DFT results

Pt3Te3SeS2 (space group R3) was studied in r²SCAN (remark: doubtful: it includes the strain energy of another functional's geometry), where its energy of mixing from Pt3Se4S2 and Pt3Te4S2 in the R3 structure equals 5.573 meV/atom.